Task: estimate the DFT (r2SCAN) result for triclinic In<sub>4</sub>Au<sub>5</sub>Ni (P-1).
Answer: cell length b 5.455 Å